DFT results

LAK on r2SCAN geometries run on amorphous mixed oxide of indium, gallium and zinc in the atomic proportions 2:1:3, In atom (neighbours O at 2.17, 2.18, 2.20, 2.20, 2.20 and 2.26 Å; nearest metal Zn at 3.16 Å; 5.67 Å from the defect) at an O vacancy holding one H (charge 0; as H on metal; the missing O was bonded to 2 In and 1 Zn; nearest metals Zn at 1.8 Å, In at 2.1 Å, In at 2.3 Å, In at 3.4 Å and Zn at 3.4 Å) (remark: a learned potential made the glass; it may ionize in a larger cell; this form is never the stable one in HSE06) finished: s-projected atomic spin population (PAW sphere) = 0.003 electrons, on-site p spin magnetisation within the PAW radius = 0.002 electrons, d-orbital spin population in the atom's PAW sphere = 0.001 electrons
ωB97M-V/SMD//B3LYP-D4 run on Si-H bond cleavage in SiH(SiH3)2-H (Si cluster model) by aqueous H3PO4, direct mechanism with no adduct intermediate, 3 additional explicit waters, etchant concentration 1 mol/L (remark: this method missed its lab check) finished: Gibbs free energy barrier at 25 °C (largest rise from the reactants or any preceding minimum) = 113.0 kJ mol⁻¹, base-10 logarithm of the per-bond Eyring rate in s⁻¹ at 25 °C and an etchant concentration of 1 mol L⁻¹ = -7.0, log k2 (Eyring, per bond, k2 in M⁻¹ s⁻¹, 25 °C, infinite dilution) = -7.0
r2SCAN run on α-quartz SiO2, arsenic substituting for oxygen (As_O), M_tot = 0 μ_B at q = +1, M_tot = 1 μ_B at q = 0 (remark: the spin is unsure; a lower state was found) finished: total mass-weighted distortion ΔQ (+1/0) = 3.64 amu^½ Å, largest atomic displacement between the +1 and 0 charge states = 0.29 Å
HSE06 run on BN (F-43m, no. 216), oxygen substituting for nitrogen (O_N), M_tot = 1 μ_B at q = 0, M_tot = 0 μ_B at q = -1 (remark: one charge is never the lowest (negative U); such barriers missed their lab check, and real ones can be far lower) finished: electron capture barrier Eb (classical, CCD, initial charge state q = 0) = 0.33 eV
PBEsol run on WC-type TaN, complex formed by manganese substituting for tantalum and a tantalum monovacancy (Mn_Ta–V_Ta), in the lowest-lying minimum on its diffusion path (remark: not checked against measurements) finished: lowest principal value of the force dipole tensor (positive when it dilates the crystal) = -30.4 eV, P2, elastic dipole tensor eigenvalue with P1 ≤ P2 ≤ P3 (positive for expansion) = -7.5 eV, maximum eigenvalue of the elastic dipole tensor Pij (positive = expansive) = -5.4 eV
RPBE on rescaled r2SCAN geometries run on Os (P6_3/mmc, no. 194), isolated 1.78 nm thick (11-20) slab, 13 monolayers, 300 K, transport along [0001] (remark: not checked against measurements; the relaxation wasn't fully converged; functionals differ widely on its moments) finished: ballistic-limit G/W (chemical potential shift Δμ = -0.2 eV) = 21.7 G₀/nm, ballistic-limit G/W (chemical potential shift Δμ = -0.1 eV) = 22.1 G₀/nm, ballistic-limit G/W (chemical potential shift Δμ = +0.1 eV) = 23.3 G₀/nm, ballistic-limit G/W (chemical potential shift Δμ = +0.2 eV) = 21.2 G₀/nm
r2SCAN on r2SCAN+rVV10 geometries run on AlN(0001) with 0.75 ML OH and 0.25 ML H2O together capping every top Al atom, surface O atom (bonded to 2 H and Al; donating an H bond to Cl, donating an H bond to O; 0.1 Å below the adsorbate-free surface's top heavy atom) beside reacted HfCl4 (split into Cl3Hf (on O) and Cl (with no bond to the surface)), adsorbate coverage of 1.00 per nm² (remark: the slab has an unscreened polarization field; the surface is metastable, as it has a lower form; other products may be lower) finished: Bader atomic charge q(O) in the electronic ground state = -1.47 e, QTAIM charge of O in the presence of the core hole, including the hole's charge = -0.88 e
r2SCAN+rVV10 run on hydroxylated m-ZrO2(-111), bridging OH coverage 4.5 nm⁻², reaction C4H9S* + H* → BuSH at a full inhibitor layer of butanethiol (bound by BuSH + OH* → C4H9S* + H2O; 3.0 per nm²), surface cell area 1.33 nm² (remark: this method missed its lab check on layers' densities and losses) finished: kinetic barrier = 0.94 eV, reaction energy to the adsorbed products = 0.92 eV, reaction energy after desorption of the gaseous product = 2.00 eV, by-product desorption energy = 1.08 eV
r2SCAN run on a-InGaZnO4 at a low density of 5.24 g/cm³, Zn atom (neighbours O at 1.96, 1.97, 1.97 and 2.00 Å; nearest metal Ga at 2.76 Å), quenched structure 2, no defects (remark: not checked against measurements; a learned potential made the glass) finished: Zn 1s XPS binding energy shift (initial-state approximation) referenced to the mean of all Zn sites in the defect-free film = 0.09 eV
r2SCAN-D4//ωB97X-D3(BJ) run on the gas-phase dissociation Mg(OH)(OtBu) → Mg(OtBu) + OH (remark: not checked against measurements) finished: dissociation energy at 0 K = 4.43 eV
rev-vdW-DF2//r2SCAN+rVV10 run on HNMe2 adsorbed on aminated monoclinic HfO2(001), with 3.8 bridging NH2 and 3.8 bridging OH per nm², molecular adsorption, coverage 0.95 nm⁻² (remark: not checked against measurements; the surface is metastable, as it has a lower form) finished: ΔE_ads (negative means binding) = -0.70 eV
rev-vdW-DF2 run on CHCHCCH–MoSi2(110) adsorption system (tetragonal substrate, molybdenum/silicon surface termination) finished: minimum adsorbate–surface C–Si distance = 1.89 Å, minimum adsorbate–surface C–Mo distance = 2.22 Å, carbon–hydrogen bond length in the adsorbate = 1.10 Å, length of the longest C-C bond within the adsorbed species = 1.47 Å
PBE0-D3(BJ)/SMD//B3LYP-D4 with no outer waters run on aqueous conversion of [TeF2(OH)2] (seesaw, singlet) to [TeF2(OH)2(H2O)] (square pyramidal, singlet), H₂O(l) used to balance the equation (remark: not checked against measurements) finished: ΔG°(25 °C) = 9.2 kJ mol⁻¹
r2SCAN+rVV10 run on SiMe2(NMe2)2 adsorbed on β-Si3N4(0001) with 6.0 OH and 6.0 NH per nm², molecular adsorption, coverage 0.67 nm⁻² (remark: the surface is metastable, as it has a lower form) finished: shortest O-H···N hydrogen bond length, from surface H to acceptor N = 1.51 Å, largest change in silicon-nitrogen bond length on adsorption = 0.066 Å, largest change in carbon-nitrogen bond length on adsorption = 0.022 Å, largest change in silicon-carbon bond length on adsorption = -0.011 Å
PBE0-D3(BJ)//ωB97X-D3(BJ) run on CHClI⁺ + I + 2e⁻ channel in electron ionization of gaseous CHClI2 finished: thermochemical threshold at 0 K = 9.87 eV
ωB97X-D3(BJ) run on gaseous NHF, name: fluorohydridonitrogen finished: harmonic frequency ω_1 (of 3 modes, lowest first) = 1100 cm⁻¹, harmonic frequency ω_2 (of 3 modes, lowest first) = 1488 cm⁻¹, harmonic frequency ω_3 (of 3 modes, lowest first) = 3333 cm⁻¹
PBEsol ΔSCF on r2SCAN+rVV10 geometries run on unpassivated germanium (100) in the p(2×2) tilted-dimer structure, Al atom (in C2H6Al; bonded to 2 C, and to Ge of the surface) of reacted AlMe3 (split into C2H6Al (on Ge) and CH3 (on Ge)), adsorbate coverage of 0.78 per nm² (remark: its lab check passed, but had no case like this; its calibration, in a metal, may not carry over; other products may be lower) finished: Al 2p3/2 BE (vs. E_vac of the adsorbate-free surface, one-point calibration to experiment) = 77.84 eV
r2SCAN run on amorphous oxide of Ga and Zn in the atomic ratio 1:1, O atom (bonded to 2 Ga and 1 Zn; 2.66 Å from the defect) at interstitial H (charge +1; as a hydroxyl; nearest metals Ga at 2.3 Å, Zn at 2.3 Å, Ga at 2.4 Å, Ga at 2.6 Å and Zn at 2.8 Å) (remark: such values missed their lab check; a learned potential made the glass) finished: nuclear quadrupole coupling constant C_Q of ¹⁷O = 5.86 MHz, asymmetry ηQ of the quadrupole coupling tensor = 0.27
r2SCAN-D4//ωB97X-D3(BJ) run on gas-phase reaction Si(OCH3)3(CH2CH2CH3) + cyclo[NHSiH2NHSiH2] → Si(OCH3)2(CH2CH2CH3)(cyclo[NSiH2NHSiH2]) + CH3OH, second reactant: a molecular model of a silazane ring of two Si; surface modeled: silicon nitride (remark: not checked against measurements; a structure keeps a stray imaginary mode) finished: enthalpy barrier at 298 K with respect to the free reactants on the singlet potential energy surface = 106.9 kJ mol⁻¹
HSE06 on r2SCAN geometries run on InGaZnO4 (R3m) with Ti on 11.1% of the Ga sites (1.4×10²¹ cm⁻³), crystal with Ga and Zn in separate layers, periodic array of neutral dopants, at the undoped r2SCAN lattice, no spin-orbit coupling (remark: not checked against measurements) finished: EF − EC = 1.275 eV
r2SCAN run on oxygen vacancy near the a-HfO2/a-In3GaZn2O8 interface, a-HfO2 side, 5.5 Å from interface 2, site with 3 Hf nearest neighbors (remark: one site in one model; shallow levels aren't counted; a lower structure may be missing) finished: charge state stable throughout the band gap of amorphous In3GaZn2O8 = 2 e
rev-vdW-DF2 run on O monomer on the bare TiN(111) surface with Ti termination (remark: the program warned about an electronic state) finished: nearest Ti neighbor distance in the transition-state geometry of the most favorable hop = 1.89 Å, adatom height at the transition state of the easiest hop, relative to the clean surface's outermost atom = 1.28 Å, Bader charge in the transition state (TS) of the easiest hop = -1.18 e, absolute Hirshfeld spin moment of the adatom at the saddle point of the easiest hop = 0.00 μB
HSE06 on r2SCAN geometries run on amorphous mixed oxide of indium, gallium and zinc in the atomic proportions 3:1:1, O atom (bonded to 1 In, 1 Ga and 2 Zn at 1.92 to 2.17 Å), quenched structure 2, no defects (remark: such values missed their lab check; a learned potential made the glass) finished: nuclear quadrupole coupling constant C_Q of ¹⁷O = -2.41 MHz
optB88-vdW//rev-vdW-DF2 run on CpH adsorbed on Si-terminated MnP-type RhSi(011) (axes b < a < c) (remark: the same calculation in rev-vdW-DF2 missed its lab check) finished: binding energy to the surface (negative if bound) = -1.75 eV, formation energy w.r.t. CH4(g) + H2(g) = 4.22 eV